Computed values

At the r²SCAN+D4 level, rhombohedral La2GeICl (No. 160) shows a calculated smallest direct bandgap minus fundamental bandgap of an isolated layer of 0.05 eV, a monolayer ionization potential of 4.80 eV, a vacuum level difference across the freestanding monolayer of 0.51 eV, a calculated band gap shift of the free-standing single layer relative to the bulk of 0.01 eV and an areal magnetization of an isolated monolayer of 0 μB per nm².

According to r²SCAN+D4, orthorhombic GaOI (No. 29) has a calculated smallest direct bandgap minus fundamental bandgap of an isolated layer of 0.06 eV, a monolayer ionization potential of 5.74 eV, a vacuum level difference across the freestanding monolayer of 0.00 eV, a calculated band gap shift of the free-standing single layer relative to the bulk of 0.28 eV and an areal magnetization of an isolated monolayer of 0 μB per nm².

According to rev-vdW-DF2, BiSbSi2Se6 (R3) has a calculated smallest direct bandgap minus fundamental bandgap of an isolated layer of 0.30 eV, a monolayer ionization potential of 5.75 eV, a vacuum level difference across the freestanding monolayer of 0.00 eV, a calculated band gap shift of the free-standing single layer relative to the bulk of 0.83 eV and an areal magnetization of an isolated monolayer of 0 μB per nm².

According to r²SCAN+rVV10, rhombohedral LiClO4 (No. 148) has a calculated smallest direct bandgap minus fundamental bandgap of an isolated layer of 0.00 eV, a monolayer ionization potential of 8.66 eV, a vacuum level difference across the freestanding monolayer of 0.00 eV, a calculated band gap shift of the free-standing single layer relative to the bulk of 0.30 eV and an areal magnetization of an isolated monolayer of 0 μB per nm².

At the PBE level, rhombohedral ZrIBr (No. 166) shows a calculated smallest direct bandgap minus fundamental bandgap of an isolated layer of 0.58 eV, a monolayer ionization potential of 3.60 eV, a vacuum level difference across the freestanding monolayer of 0.42 eV, a calculated band gap shift of the free-standing single layer relative to the bulk of 0.52 eV and an areal magnetization of an isolated monolayer of 0 μB per nm².

According to r²SCAN+rVV10, orthorhombic NbO2Br (No. 40) has a calculated smallest direct bandgap minus fundamental bandgap of an isolated layer of 0.20 eV, a monolayer ionization potential of 7.45 eV, a vacuum level difference across the freestanding monolayer of 0.00 eV, a calculated band gap shift of the free-standing single layer relative to the bulk of 0.05 eV and an areal magnetization of an isolated monolayer of 0 μB per nm².

According to optB86b-vdW, rhombohedral TlOCl (No. 166) has a calculated smallest direct bandgap minus fundamental bandgap of an isolated layer of 0.10 eV, a monolayer ionization potential of 8.07 eV, a vacuum level difference across the freestanding monolayer of 0.00 eV, a calculated band gap shift of the free-standing single layer relative to the bulk of 0.40 eV and an areal magnetization of an isolated monolayer of 0 μB per nm².

According to r²SCAN+rVV10, hexagonal Ge2Sb2Te5 has a calculated smallest direct bandgap minus fundamental bandgap of an isolated layer of 0.10 eV, a monolayer ionization potential of 5.11 eV, a vacuum level difference across the freestanding monolayer of 0.00 eV, a calculated band gap shift of the free-standing single layer relative to the bulk of 0.41 eV and an areal magnetization of an isolated monolayer of 0 μB per nm².

According to r²SCAN+rVV10, hexagonal BiTeCl (No. 186) has a calculated smallest direct bandgap minus fundamental bandgap of an isolated layer of 0.07 eV, a monolayer ionization potential of 6.64 eV, a vacuum level difference across the freestanding monolayer of 0.96 eV, a calculated band gap shift of the free-standing single layer relative to the bulk of 0.63 eV and an areal magnetization of an isolated monolayer of 0 μB per nm².

At the rev-vdW-DF2 level, monoclinic Bi3Al2Te3I2Br7 (No. 8) shows a calculated smallest direct bandgap minus fundamental bandgap of an isolated layer of 0.27 eV, a monolayer ionization potential of 6.07 eV, a vacuum level difference across the freestanding monolayer of 2.73 eV, a calculated band gap shift of the free-standing single layer relative to the bulk of -0.87 eV and an areal magnetization of an isolated monolayer of 0 μB per nm².

At the vdW-DF-cx level, trigonal Si2O3ClF (No. 143) shows a calculated smallest direct bandgap minus fundamental bandgap of an isolated layer of 0.00 eV, a monolayer ionization potential of 8.58 eV, a vacuum level difference across the freestanding monolayer of 0.56 eV, a calculated band gap shift of the free-standing single layer relative to the bulk of 0.30 eV and an areal magnetization of an isolated monolayer of 0 μB per nm².

According to optB86b-vdW, hexagonal AcHCl2 (No. 194) has a calculated smallest direct bandgap minus fundamental bandgap of an isolated layer of 0.35 eV, a monolayer ionization potential of 7.46 eV, a vacuum level difference across the freestanding monolayer of 0.00 eV, a calculated band gap shift of the free-standing single layer relative to the bulk of 0.41 eV and an areal magnetization of an isolated monolayer of 0 μB per nm².

At the r²SCAN+rVV10 level, K3Li2Be6F17 (R3) (orbitals: Be F K Li) shows a calculated smallest direct bandgap minus fundamental bandgap of an isolated layer of 0.07 eV, a monolayer ionization potential of 9.69 eV, a vacuum level difference across the freestanding monolayer of 0.00 eV, a calculated band gap shift of the free-standing single layer relative to the bulk of 0.02 eV and an areal magnetization of an isolated monolayer of 0 μB per nm².

At the rev-vdW-DF2 level, GaSbTe (Pmc21) shows a calculated smallest direct bandgap minus fundamental bandgap of an isolated layer of 0.00 eV, a monolayer ionization potential of 5.16 eV, a vacuum level difference across the freestanding monolayer of 0.00 eV, a calculated band gap shift of the free-standing single layer relative to the bulk of 0.23 eV and an areal magnetization of an isolated monolayer of 0 μB per nm².

According to r²SCAN+rVV10, NbS2Cl2 (C2/m) has a calculated smallest direct bandgap minus fundamental bandgap of an isolated layer of 0.00 eV, a monolayer ionization potential of 5.93 eV, a vacuum level difference across the freestanding monolayer of 0.00 eV, a calculated band gap shift of the free-standing single layer relative to the bulk of 0.29 eV and an areal magnetization of an isolated monolayer of 0 μB per nm².

According to r²SCAN+rVV10, BeHF (P21/c) has a calculated smallest direct bandgap minus fundamental bandgap of an isolated layer of 0.00 eV, a monolayer ionization potential of 7.27 eV, a vacuum level difference across the freestanding monolayer of 0.00 eV, a calculated band gap shift of the free-standing single layer relative to the bulk of 0.67 eV and an areal magnetization of an isolated monolayer of 0 μB per nm².